Ag5Al in Pmmn by HSE06 → near-Fermi-level density of states (DOS, window half-width ≈ 0.4 eV) 0.255 states/eV per atom
L12 CrNi3 by HSE06 (remark: doubtful: the run may have ended in a false, metastable or unconverged electronic or spin state) → near-Fermi-level density of states (DOS, window half-width ≈ 0.4 eV) 0.630 states/eV per atom, spin polarization ratio near the Fermi energy 12.85 %, largest single-site spin moment (m_max) 3.216 Bohr magnetons
rhombohedral Co2NiV in R-3m by PBEsol → near-Fermi-level density of states (DOS, window half-width ≈ 0.4 eV) 0.855 states/eV per atom, spin polarization ratio near the Fermi energy -13.18 %, largest single-site spin moment (m_max) 0.361 Bohr magnetons
Mg3Sc4Hf in P4/mmm, neutral Sc vacancy (next to 4 Hf, 4 Mg and 4 Sc), 32-atom cell by r2SCAN-L → near-Fermi-level density of states (DOS, window half-width ≈ 0.4 eV) 1.117 states/eV per atom
rhombohedral As4Te3 in R-3m, neutral arsenic vacancy (VAs) (6-fold site), simulation box of 49 atoms by TASK (remark: doubtful) → near-Fermi-level density of states (DOS, window half-width ≈ 0.4 eV) 0.255 states/eV per atom
trigonal S2TaTe2Zr in P3m1 by LDA → near-Fermi-level density of states (DOS, window half-width ≈ 0.4 eV) 0.491 states/eV per atom
trigonal AuCuIn2Sn4 in P3m1, neutral indium antisite on the gold site (InAu), simulation box of 32 atoms by HSE06 (remark: doubtful: the cell, or its vacuum, may be too small for this result) → near-Fermi-level density of states (DOS, window half-width ≈ 0.4 eV) 0.371 states/eV per atom
monoclinic Ga4PtY in P21/m by HSE06 → near-Fermi-level density of states (DOS, window half-width ≈ 0.4 eV) 0.217 states/eV per atom